Calculated properties

We ran rVV10 on the (11-20) surface of MgSn2As2 (R-3m) (4.0 Å film) and found that its electron affinity χ is 4.62 eV.
When the (110) face of rocksalt lead polonide (film 9.3 angstroms in thickness) is calculated with r2SCAN+rVV10, the electron affinity χ is 3.95 eV.
When the (11-20) face of ordered In0.4Ga0.6P0.2Sb0.8 (R3m, no. 160) (film 8.7 angstroms in thickness) is calculated with HSE12s+SOC, the electron affinity χ is 3.77 eV.
When the (100) face of Al2Ga3InP6 (C2, no. 5) (film 5.9 angstroms in thickness) is calculated with r2SCAN, the electron affinity χ is 4.95 eV.
We ran r2SCAN on the (11-20) face of ScRbTe2 (R-3m, no. 166) (film 4.3 angstroms in thickness) and found that its electron affinity χ is 2.84 eV.
We ran sX-LDA on a 2D sheet of In2Sb4Te9 (Cm, no. 8) (2 monolayers) (remark: doubtful) and found that its electron affinity χ is 4.96 eV.
We ran HSE06 on the (100) surface of GaAl2P2Sb (I-4m2) (10.0 Å film) and found that its electron affinity χ is 4.26 eV.
When the (010) face of SrS3 (strontium trisulfide) (Aea2, no. 41) (film 8.1 angstroms in thickness) is calculated with HISS, the electron affinity χ is 2.97 eV.
We ran HSEsol on the (010) face of AlCa2GeAs (P21/m, no. 11) (film 12.7 angstroms in thickness) and found that its electron affinity χ is 2.97 eV.
When a 2D sheet of VNICl3 (P-1, no. 2) (2 monolayers) is calculated with rev-vdW-DF2, the electron affinity χ is 5.44 eV.
When the (11-20) face of AuLiC2 (P-6m2, no. 187) (film 13.1 angstroms in thickness) is calculated with HSE06, the electron affinity χ is 4.57 eV.
When the (110) face of TlFrCl3 (Fm-3m, no. 225) (film 11.7 angstroms in thickness) is calculated with r2SCAN+D4, the electron affinity χ is 5.00 eV.